At the r2SCAN+rVV10 + SOC level, interstitial Mo inside the layer in free-standing monolayer 2H-MoSe2 (remark: the same atoms are lower as another defect; such values missed their lab check) shows a (+/0) CTL above the VBM of 0.35 eV, a (+/0) CTL below the CBM of 1.11 eV, a defect level ε(+1/0) with respect to the vacuum level of -5.13 eV, a (0/-) CTL above the VBM of 1.42 eV, a (0/-) CTL below the CBM of 0.04 eV and a defect level ε(0/-1) with respect to the vacuum level of -4.06 eV.
At the r2SCAN with HSE06 band edges + a polaron self-interaction correction level, interstitial Cl in rutile SnO2 [P42/mnm, #136] (remark: a lower state may be missing; the host's gap may be too narrow) shows a (+/0) CTL above the VBM of 2.12 eV and a (+/0) CTL below the CBM of 0.73 eV.
According to DD-RSH-CAM, interstitial B in 2H-MoS2 [P63/mmc, #194] (remark: a lower state may be missing; a charge may not be stable; this method missed its lab check) has a (3+/+) CTL above the VBM of 0.06 eV and a (3+/+) CTL below the CBM of 1.41 eV.
At the r2SCAN level, a complex of a substitutional F impurity at the O site and a substitutional As impurity at the Ge site in tetragonal GeO2 (in its lowest form at each charge) (remark: the pair may not be bound; its two charges lie on unlike sites or axes; not checked against measurements) shows a (2+/0) CTL above the VBM of 1.79 eV, a rate of change with pressure of ET − EV for the (+2/0) level of 25 meV/GPa and a d[EC − ε(+2/0)]/dP of 26 meV/GPa.
According to DD-RSH-CAM, a substitutional Sn impurity at the Al site in α-AlF3 [R-3c, #167] (remark: a charge may not be stable; the host's gap may be too wide; this method missed its lab check) has a (+/0) CTL above the VBM of 10.36 eV, a (+/0) CTL below the CBM of 5.16 eV, a (0/-) CTL above the VBM of 10.42 eV and a (0/-) CTL below the CBM of 5.10 eV.
According to r2SCAN, a substitutional Rh impurity at the Zr site in monoclinic ZrO2 [P21/c, #14] (net spin 1 μB at charge 0 and 0 μB at charge -1) (remark: this method missed its lab check) has a (0/-) CTL above the VBM of 1.34 eV and a (0/-) CTL below the CBM of 2.81 eV.
According to r2SCAN+rVV10 with HSE06 band edges, a substitutional Sb impurity at the Cd site in wurtzite CdSe [P63mc, #186] (remark: spin-orbit coupling matters here, and is left out; a charge may not be stable) has a (2+/+) CTL above the VBM of 0.18 eV and a (2+/+) CTL below the CBM of 1.41 eV.
According to dielectric-dependent range-separated hybrid r2SCAN, Se-substitutional Au in freestanding ML InSe (remark: the same atoms are lower as another defect; such values missed their lab check) has a (+/0) CTL above the VBM of 1.81 eV, a (+/0) CTL below the CBM of 1.37 eV and a defect level ε(+1/0) with respect to the vacuum level of -5.13 eV.
At the dielectric-dependent range-separated hybrid r2SCAN level, C interstitial inside the layer of free-standing monolayer 2H-WS2 (remark: the same atoms are lower as another defect; such values missed their lab check) shows a (2+/0) CTL above the VBM of 0.49 eV, a (2+/0) CTL below the CBM of 2.44 eV and a defect level ε(+2/0) with respect to the vacuum level of -5.94 eV.
According to DD-RSH-CAM + a hydrogenic model with r2SCAN's band mass, a substitutional Ga impurity at the Zn site in inverse spinel Zn2SnO4 [P4122, #91] (on the 4a site with 6 O neighbours at a mean 2.13 Å) (remark: the host's gap may be too wide; this method missed its lab check) has a (+/0) CTL above the VBM of 4.75 eV and a (+/0) CTL below the CBM of 0.03 eV.
According to HSE06, a substitutional Ti impurity at the Al site in cubic AlP (remark: less sure for a partly filled d or f shell; this method missed its lab check) has a (+/0) CTL above the VBM of 0.98 eV, a (+/0) CTL below the CBM of 1.30 eV, a (0/-) CTL above the VBM of 2.12 eV and a (0/-) CTL below the CBM of 0.17 eV.
At the rev-vdW-DF2 level, free-standing 1T-SnS2 monolayer with Be at the Sn site (remark: one charge is never the lowest in HSE06 (negative U); such values missed their lab check) shows a (0/-) CTL above the VBM of 2.02 eV, a (0/-) CTL below the CBM of -0.54 eV, a defect level ε(0/-1) with respect to the vacuum level of -4.92 eV, a (-/2-) CTL above the VBM of 1.56 eV, a (-/2-) CTL below the CBM of -0.08 eV and a defect level ε(-1/-2) with respect to the vacuum level of -5.38 eV.
According to r2SCAN with HSE06 band edges, Pt at a substitutional site in diamond cubic Si (remark: spin-orbit coupling matters here, and is left out; less sure for a partly filled d or f shell; a charge may not be stable) has a (2+/+) CTL above the VBM of 0.03 eV and a (2+/+) CTL below the CBM of 1.11 eV. As measured, Si (Fd-3m) has a defect level above the valence band of 70 meV, or 0.07 eV (for Pt, double donor, ++/+, approximate) and a defect level above the valence band of 0.09 eV (single crystal, for Pt, double donor, +/++, substitutional, DLTS).
According to DD-RSH-CAM, Hf on B's site in Al7BN8 [Cm] (an ordered alloy) (remark: spin-orbit coupling matters here, and is left out; less sure for a partly filled d or f shell; a charge may not be stable; a lower state may be missing; the carriers may be the host's own; this method missed its lab check) has a (-/3-) CTL above the VBM of 5.91 eV and a (-/3-) CTL below the CBM of 0.00 eV.
According to DD-r2SCAN, a complex of a substitutional Ti impurity at the Hf site and a substitutional F impurity at the O site in ferroelectric orthorhombic HfO2 (in its lowest form at each charge) (remark: its two charges lie on unlike sites or axes; not checked against measurements) has a (+/0) CTL above the VBM of 3.67 eV, a rate of change with pressure of ET − EV for the (+1/0) level of 17 meV/GPa and a d[EC − ε(+1/0)]/dP of -6 meV/GPa.
At the HSE06 level, a substitutional As impurity at the Li site in trigonal LiNbO3 (remark: the host's gap is unsure) shows a (4+/2+) CTL above the VBM of 3.09 eV and a (4+/2+) CTL below the CBM of 2.14 eV.
According to DD-r2SCAN, a substitutional Ir impurity at the Ga site in InGaZnO4 [P2/m, #10] (with its cations ordered, net spin 1 μB at charge +3 and 0 μB at charge +2) has a (3+/2+) CTL above the VBM of 0.52 eV and a (3+/2+) CTL below the CBM of 3.56 eV.
At the G0W0 from r2SCAN + r2SCAN relaxation energies level, a substitutional Ir impurity at the Ti site in anatase TiO2 [I41/amd, #141] (remark: spin-orbit coupling matters here, and is left out; less sure for a partly filled d or f shell; an unsure finite-size correction; the carriers may be the host's own; a charge may not be stable; the host's gap is unsure; a doubtful quasiparticle; not converged with the cell's size; not checked against measurements) shows a (5+/4+) CTL above the VBM of 0.03 eV.
According to HSE06, O interstitial in amorphous In-Zn-O (In:Zn = 2:1) (at a site where it rests at charge 0 as a peroxide ion, with O bonded to In at 2.17 Å, In at 2.18 Å, and O bonded to In at 2.14 Å, In at 2.26 Å) (remark: a learned potential made the glass; not checked against measurements, and a related check on crystals missed; one site in one model) has a (0/2-) CTL above the VBM of 1.39 eV.
At the rev-vdW-DF2 level, Ti_Mo in free-standing monolayer 2H-MoTe2 (remark: such values missed their lab check) shows a (-/2-) CTL above the VBM of 1.09 eV, a (-/2-) CTL below the CBM of 0.02 eV and a defect level ε(-1/-2) with respect to the vacuum level of -3.99 eV.
At the r2SCAN+rVV10 + SOC level, a vacancy on an inner site of N in free-standing monolayer WSi2N4 (remark: such values missed their lab check) shows a (-/2-) CTL above the VBM of 2.61 eV, a (-/2-) CTL below the CBM of -0.38 eV and a defect level ε(-1/-2) with respect to the vacuum level of -2.61 eV.
At the HSE06 + a hydrogenic model with r2SCAN's band mass level, H on S's site in wurtzite CdS [P63mc] (remark: this method missed its lab check) shows a (+/0) CTL above the VBM of 2.20 eV and a (+/0) CTL below the CBM of 0.03 eV.
According to PBEsol on r2SCAN geometries, an extra Ru atom in hydrogenated amorphous carbon (a-C:H) with 36% H (mean over cells' lowest sites) (remark: not checked against measurements; the glass is a bond-switching model) has a (+/0) CTL above the VBM of 0.49 eV and a (0/-) CTL above the VBM of 1.95 eV.
At the r2SCAN with HSE06 band edges level, a substitutional K impurity at the C site in 3C-SiC [F-43m, #216] (remark: an unsure finite-size correction) shows a (4+/3+) CTL above the VBM of 0.59 eV, a (4+/3+) CTL below the CBM of 1.64 eV, a (3+/2+) CTL above the VBM of 1.30 eV and a (3+/2+) CTL below the CBM of 0.93 eV.
At the DD-RSH-CAM level, a substitutional Mo impurity at the Be site in wurtzite BeO [P63mc, #186] (remark: less sure for a partly filled d or f shell; the host's gap may be too wide) shows a (3+/2+) CTL above the VBM of 2.31 eV, a (3+/2+) CTL below the CBM of 9.36 eV, a (2+/+) CTL above the VBM of 5.20 eV, a (2+/+) CTL below the CBM of 6.47 eV, a (+/0) CTL above the VBM of 6.59 eV and a (+/0) CTL below the CBM of 5.09 eV.
At the HSE06 level, N on Se's site in free-standing monolayer SnSe (puckered) (remark: the defect holds the carrier little better than the perfect sheet does; an unsure charge correction; such values missed their lab check) shows a (-/2-) CTL above the VBM of 1.74 eV, a (-/2-) CTL below the CBM of -0.14 eV and a defect level ε(-1/-2) with respect to the vacuum level of -3.04 eV.
According to r2SCAN+rVV10 with HSE06 band edges, vanadium (V, which isn't a vacancy) on Sn's site in α-SnO [P4/nmm] (remark: an unsure finite-size correction; less sure for a partly filled d or f shell; this method missed its lab check) has a (+/0) CTL above the VBM of 0.15 eV and a (+/0) CTL below the CBM of 0.13 eV.
According to HSE06 on r2SCAN geometries, a single interstitial Rh atom in a-Al2O3 (mean over cells' lowest sites) (remark: not checked against measurements; a learned potential made the glass) has a (3+/2+) CTL above the VBM of 1.26 eV, a (2+/+) CTL above the VBM of 2.26 eV, a (+/0) CTL above the VBM of 3.42 eV and a (0/-) CTL above the VBM of 3.85 eV.
At the r2SCAN+rVV10 level, Ge adatom on free-standing monolayer 2H-WSe2 (remark: such values missed their lab check) shows a (2+/+) CTL above the VBM of -0.23 eV, a (2+/+) CTL below the CBM of 1.93 eV, a defect level ε(+2/+1) with respect to the vacuum level of -5.57 eV, a (+/0) CTL above the VBM of 0.43 eV, a (+/0) CTL below the CBM of 1.27 eV and a defect level ε(+1/0) with respect to the vacuum level of -4.92 eV.
According to DD-RSH-CAM, a substitutional C impurity at the W site in WO3 [P21/c, #14] has a (2+/2-) CTL above the VBM of 2.48 eV and a (2+/2-) CTL below the CBM of 1.39 eV.
At the r2SCAN with HSE06 band edges level, a substitutional As impurity at the Al site in w-AlN (remark: a charge may not be stable; the host's gap may be too narrow) shows a (0/-) CTL above the VBM of 4.62 eV, a (0/-) CTL below the CBM of 0.98 eV, a (-/2-) CTL above the VBM of 4.64 eV and a (-/2-) CTL below the CBM of 0.96 eV.
According to dielectric-dependent range-separated hybrid r2SCAN, K adsorbed on free-standing single-layer h-BN (remark: such values missed their lab check) has a (+/0) CTL above the VBM of 4.55 eV and a defect level ε(+1/0) with respect to the vacuum level of -3.29 eV.